DFT results

1. Mg3Ga (space group Cmcm): DFT (PBEsol) volume 20 Å³/atom
2. lead cadmium sulfide PbCd3S4 (space group Cm): r2SCAN meta-GGA volume 26 Å³/atom
3. Pt3Cu (space group R-3m): DFT (PBEsol) volume 14 Å³/atom
4. Ti5WGe2Si2 (space group Cmmm): DFT (PBEsol) volume 15 Å³/atom
5. Nb-Co-Ni-Al compound NbCoNiAl (space group F-43m): DFT (PBEsol) volume 13 Å³/atom
6. BaCoS2O8 (space group C2/m): r2SCAN meta-GGA volume 14 Å³/atom
7. CaMgAgInSe4 (space group I-4): TPSSh volume 30 Å³/atom
8. vanadium iridium carbide V2IrC (space group P63/mmc): PET-OMat-S (machine-learned potential) volume 12 Å³/atom